Computed values

Crystal & System & Method & Remark & Result \\
\hline
dissociation step *CCHCHCHC → *CHCHC + *CHC on O/Rh(211) with 5.6 O atoms per nm² already on the surface & simulation cell of 1.07 nm² in the surface plane & RPBE//rev-vdW-DF2 & the layer rearranges into a higher form than its reference, and a lower one may exist; the search may have missed a lower arrangement of the layer & activation barrier relative to the adsorbed reactant 1.67 eV; reverse reaction barrier with respect to separately adsorbed products 1.10 eV; ΔΔE_TS (covered − clean, each vs. gas phase) 1.11 eV \\
cleavage of adsorbed diethylaluminum cyclopentadienyl into Al(C2H5)(Cp)* and C₂H₅* on the Al/Ni-terminated (110) surface of NiAl & - & rev-vdW-DF2 & this method missed its lab check; an adsorbate's ring lies on the surface, and has nearly left its metal & activation barrier relative to the adsorbed reactant 0.34 eV \\
HCHO* → HCO* + H* on Mo(110) precovered with 1.7 C₆H₆/nm² & simulation cell of 1.75 nm² in the surface plane & r²SCAN+rVV10//rev-vdW-DF2 & the same calculation in rev-vdW-DF2 missed its lab check on clean surfaces' barriers & activation barrier relative to the adsorbed reactant 0.41 eV; reverse reaction barrier with respect to separately adsorbed products 0.94 eV \\
CH₃CH₂OH* → CH₃CHOH* + H* on Ru(0001) precovered with 5.9 CH₃/nm² & simulation cell of 1.02 nm² in the surface plane & RPBE//rev-vdW-DF2 & the reactant is unbound in this method, so this means little & activation barrier relative to the adsorbed reactant 1.18 eV \\
Pt(111): cyclo[CH₂CH₂CH₂CH₂CHCH]* → cyclo[CH₂CH₂CH₂CHCHCH]* + H* & - & rev-vdW-DF2 & this method missed its lab check & activation barrier relative to the adsorbed reactant 0.55 eV; apparent activation energy relative to the gas-phase reactant -0.95 eV \\
reaction Al(CH3)3* → Al(CH3)2* + CH3* on Al-terminated RuAl(100) precovered with 2.5 (EtCp) per nm² & simulation cell of 1.61 nm² in the surface plane & rev-vdW-DF2 & this method missed its lab check on clean surfaces' barriers; the barrier may be far too high, as the path may not begin at the reactant's lowest pose; the saddle has no imaginary mode on a rigid slab; the layer rearranges into a higher form than its reference, and a lower one may exist; the search may have missed a lower arrangement of the layer & activation barrier relative to the adsorbed reactant 0.83 eV \\
the reaction CH3CH2I* → CH3CHI* + H* on Ir(111) precovered with 3.1 acac per nm² & 1.61 nm² cell, acac: acetylacetonate & r²SCAN+rVV10//rev-vdW-DF2 & the same calculation in rev-vdW-DF2 missed its lab check on clean surfaces' barriers; the layer has a lower arrangement that the search missed; the layer rearranges into a higher form than its reference, and a lower one may exist; the search may have missed a lower arrangement of the layer & activation barrier relative to the adsorbed reactant 1.84 eV; apparent activation energy relative to the gas-phase reactant 1.42 eV \\
the reaction SiH2SiH2* → 2 SiH2* on Si-terminated ZrSi2(021) (axes c < a < b) & - & optB88-vdW//rev-vdW-DF2 & the same calculation in rev-vdW-DF2 missed its lab check; a much lower path may exist & activation barrier relative to the adsorbed reactant 1.61 eV \\
fragmentation of the cyclic adsorbate C(CH₂CH₃)(SiH₃)CHCHCHCH into ethyl-Cp and SiH₃ adspecies on the cobalt/silicon-terminated (110) facet of CoSi₂ & - & rev-vdW-DF2 & this method missed its lab check; a lower path, on which other bonds change too, may exist; it probably has a faster way to split & activation barrier relative to the adsorbed reactant 2.09 eV; apparent activation energy relative to the gas-phase reactant 0.54 eV \\
the reaction CH3C(CH3)NCH* → CH3C(CH2)NCH* + H* on Ni/Si-terminated NiSi(010) (axes b < a < c) & - & rev-vdW-DF2 & this method missed its lab check & activation barrier relative to the adsorbed reactant 0.86 eV \\
SiH₃Cl(ads) → SiH₃(ads) + Cl(ads) on MoSi₂(112) (tetragonal, Si termination, I precoverage 5.6 nm⁻²) & simulation cell of 1.24 nm² in the surface plane & r²SCAN+rVV10//rev-vdW-DF2 & the same calculation in rev-vdW-DF2 missed its lab check on clean surfaces' barriers; the surface itself rearranges; the barrier may be too high, as the path starts above the reactants' lowest state; the layer rearranges into a higher form than its reference, and a lower one may exist; the search may have missed a lower arrangement of the layer & activation barrier relative to the adsorbed reactant 1.57 eV; reverse reaction barrier with respect to separately adsorbed products 1.54 eV \\
reaction Al(CH3)2Cl* → Al(CH3)2* + Cl* on Al-terminated θ-CuAl2(001) precovered with 8.2 Cl per nm² & simulation cell of 1.46 nm² in the surface plane & RPBE//rev-vdW-DF2 & the surface itself rearranges; the layer rearranges into a higher form than its reference, and a lower one may exist; only an estimate, as no saddle converged; the reactant is unbound in this method, so this means little & activation barrier relative to the adsorbed reactant 2.63 eV \\
the reaction SiF2N(CH3)2* → SiFN(CH3)2* + F* on Si/Ti-terminated Ti5Si3(0001) & - & r²SCAN+rVV10//rev-vdW-DF2 & the same calculation in rev-vdW-DF2 missed its lab check; run without spin, with rev-vdW-DF2's change with spin added; the program warned about an electronic state; the barrier may be too low, as DFT didn't follow the whole path & activation barrier relative to the adsorbed reactant 0.69 eV \\
chlorine transfer from SiH₂Cl* to the Sc/Si-terminated ScSi(010) surface (c < a < b axis convention) to give SiH₂* and Cl* & - & optB88-vdW//rev-vdW-DF2 & the same calculation in rev-vdW-DF2 missed its lab check & activation barrier relative to the adsorbed reactant 0.00 eV \\
the reaction TiCpCl3* → Ti(cyclo[CCHCHCHCH])Cl3* + H* on Si-terminated C54-TiSi2(111) precovered with 3.3 (Cp) per nm² & 1.82 nm² cell & r²SCAN+rVV10//rev-vdW-DF2 & the same calculation in rev-vdW-DF2 missed its lab check on clean surfaces' barriers; a lower path may have been missed & activation barrier relative to the adsorbed reactant 1.79 eV; apparent activation energy relative to the gas-phase reactant 1.13 eV \\
elementary step Co(CO)₄* → Co(CO)₃* + CO* on CoSi(100) (Co/Si termination) precovered with 12.8 H per nm² & simulation cell of 1.17 nm² in the surface plane & optB88-vdW//rev-vdW-DF2 & the same calculation in rev-vdW-DF2 missed its lab check on clean surfaces' barriers; the layer rearranges into a higher form than its reference, and a lower one may exist; it may split as it lands; further bonds break past the saddle & activation barrier relative to the adsorbed reactant 0.21 eV \\
surface reaction Hf(NH₃)Br₂_ads → HfBr₂_ads + NH₃_ads at the Hf/N-terminated (100) surface of HfN & - & r²SCAN+rVV10//rev-vdW-DF2 & the same calculation in rev-vdW-DF2 missed its lab check & activation barrier relative to the adsorbed reactant 0.83 eV \\
bond scission of adsorbed Al(CH₃)₂Cl that gives Al(CH₃)Cl* and CH₃* on the Al-terminated (101̄1) surface of Ni₂Al₃ & - & optB88-vdW//rev-vdW-DF2 & the same calculation in rev-vdW-DF2 missed its lab check & activation barrier relative to the adsorbed reactant 0.23 eV; apparent activation energy relative to the gas-phase reactant -1.53 eV \\
reaction SiH3Cl* → SiH3* + Cl* on Ni-terminated δ-Ni2Si(100) (axes b < a < c) precovered with 5.7 Cl per nm² & simulation cell of 1.05 nm² in the surface plane & r²SCAN+rVV10//rev-vdW-DF2 & the same calculation in rev-vdW-DF2 missed its lab check on clean surfaces' barriers; the layer rearranges into a higher form than its reference, and a lower one may exist; the barrier may be too high, as the path starts above the reactants' lowest state & activation barrier relative to the adsorbed reactant 0.43 eV \\